Computed values

r2SCAN+D3(BJ) run on VB2F8 in C2/m, #12, Cu_i× defect, 33-atom cell, from the pure elements finished: formation energy = 3.76 eV
WC run on TaAs in I41md, #109, Cd_Ta defect, 10% Cd finished: calculated HOMO-LUMO energy gap ΔE_HL = 0.000 eV
DFT-PBEsol run on DyAl in Pm-3m, (110) surface, 5.0 Å film finished: DOS spin polarization near E_F = -84.29 %, maximum local spin moment = 4.664 μ_B
DFT (LDA) run on RbNbCl6 in R-3, #148, (11-20) surface, 9.4 Å film finished: conduction band minimum below the vacuum level = 5.33 eV
DFT-r2SCAN run on CoPTe in P21/c, #14, (001) surface, 11.5 Å film finished: work function = 4.76 eV
DFT-PBEsol run on ordered Sn0.4Ge0.6Te in Cm, #8, (010) surface, 8.5 Å film finished: ⟨d_NN⟩ = 2.818 Å, distance between the top and bottom atomic planes of the slab = 6.678 Å, minimum interatomic distance = 2.767 Å
PET-OMAD-S (machine-learned potential) run on ordered Mg1.5Cd1.5La4Ge in I4/mmm, #139 finished: formation energy per atom = -0.43 eV atom⁻¹
DFT-PBEsol run on ordered Ba0.5Sr0.5Ga2Te4 in C222, #21 finished: formation energy per atom = -0.74 eV atom⁻¹
DFT-HSE06 run on K2HgCl4 in C2/m, #12, (010) surface, 4.2 Å film finished: ionization potential = 7.87 eV
DFT-HSE06 run on LaPd6Bi in P4/mmm, Li substituting for Pd (next to 4 La and 8 Pd), 1 in 24 finished: density of states within about 0.4 eV of the Fermi energy = 0.295 states/eV per atom
DFT-r2SCAN run on Na2FeBr4 in Cmmm, #65, Se_Br defect (4-fold site), 1 in 16 finished: net μ_spin per cell = 17 μ_B, maximum local spin moment = 3.707 μ_B
DFT-HSE06 run on ordered In0.375Ga0.625P in Amm2, #38, Li_i× defect, 32-atom cell finished: calculated largest gap near E_F = 1.906 eV, calculated HOMO-LUMO energy gap ΔE_HL = 0.000 eV
r2SCAN+D3(BJ) run on NaBH3 in P-1 finished: cell volume per atom = 9.1 Å³/atom
DFT-PBEsol run on H8CdCuO4Cl4 in P-1, Br substituting for Cl (2-fold site), 1 in 12 finished: lattice constant a = 3.998 Å, unit-cell parameter b = 6.970 Å, cell length c = 8.496 Å, d_avg (doped site to nearest atom) = 2.431 Å, relative change in volume per atom = 0.998 %
DFT-PBEsol run on TiFePt2 in I4/mmm, #139 finished: elastic tensor component C12 = 200.2 GPa, elastic tensor component C13 = 163.1 GPa, elastic tensor component C33 = 373.1 GPa, elastic tensor component C44 = 141.6 GPa, maximum local spin moment = 2.584 μ_B, ν_VRH = 0.277
r2SCAN+D3(BJ) run on ZrTi2Se6, neutral Ti vacancy in a sheet, 27-atom cell, from the pure elements (remark: doubtful: it includes the strain energy of another functional's geometry) finished: formation energy = 5.28 eV
PET-OMat-S (machine-learned potential) run on AgSn4Sb5 in I4/mmm, #139, Sn_Ag× defect, 50-atom cell, from the pure elements finished: formation energy = -0.44 eV
DFT-r2SCAN run on Ta2MoPd in P4/mmm, #123, vanadium at the Mo position, 1 in 8 finished: lattice constant a = 3.248 Å, cell length c = 6.265 Å, mean dopant–neighbour distance over the 8 closest atoms = 2.720 Å, relative change in volume per atom = -0.410 %
PET-MAD-S 1.6 (machine-learned potential) run on Au5Ga2SnPb in Cm, #8 finished: cell volume per atom = 20.9 Å³/atom
DFT-PBEsol run on InAl2As3 in P3m1, #156, P_As defect (site 2 of 6), 1 in 24 finished: calculated largest gap near E_F = 0.797 eV, calculated HOMO-LUMO energy gap ΔE_HL = 0.797 eV
DFT-r2SCAN run on PdGeSe4, V_Pd× defect in a sheet, 36-atom cell finished: thickness between the outermost atoms = 3.019 Å, mean radial displacement of the defect's first coordination shell (positive outward) = 0.144 Å, largest displacement of a host atom = 0.250 Å
DFT-PBEsol run on PtNi2Cu3 in R-3m, #166 finished: softest optical mode frequency at q = 0 (negative if unstable) = 78.17 1/cm
DFT-r2SCAN run on Fe4Pt3Ni9 in Cmmm, #65, V_Fe× defect (next to 8 Ni and 4 Pt), 32-atom cell finished: mean radial displacement of the defect's first coordination shell (positive outward) = -0.020 Å, largest displacement of a host atom = 0.070 Å
DFT-r2SCAN run on Nb3VN4 in P3m1, #156, (11-20) surface, 6.2 Å film finished: surface energy γ = 1.44 J/m2
DFT-HSE06 run on MgZnO2 in P-4m2, (100) surface, 14.6 Å film finished: ⟨d_NN⟩ = 1.942 Å, distance between the top and bottom atomic planes of the slab = 12.93 Å, minimum interatomic distance = 1.860 Å
r2SCAN+rVV10 run on L21 VNi2Al, Co_Ni defect, 1 in 16 (remark: doubtful) finished: net μ_spin per cell = 2.887 μ_B
DFT-PBEsol run on monoclinic wolframite-type CuWO4 in P2/c, #13, (001) surface, 7.5 Å film (remark: not the ground state) finished: calculated bandgap = 0.00 eV [observed: CuWO4 (phase not stated): band gap = 2.3 eV (approximate, n-type)]
DFT-r2SCAN run on WC-type NbN, As_Nb defect, 1 in 18 finished: lattice constant a = 2.952 Å, cell length c = 2.889 Å, mean dopant–neighbour distance over the 6 closest atoms = 2.381 Å, relative change in volume per atom = 0.383 %
SevenNet-l3i5+D3(BJ) (machine-learned potential) run on ZnPS3 in R-3, sheet, 1 layer finished: cleavage energy E_cl = 0.34 J/m2
DFT (LDA) run on WGeAs in C2/m, #12 finished: calculated HOMO-LUMO energy gap ΔE_HL = 0.000 eV
DFT-HSE06 run on MnIr4 in I4/m, (001) surface, 7.6 Å film (remark: not the ground state; doubtful: it includes the strain energy of another functional's geometry) finished: surface energy γ = 2.91 J/m2
r2SCAN+D4 run on BaBePH in P3m1, #156, (11-20) surface, 13.9 Å film finished: ionization potential = 3.74 eV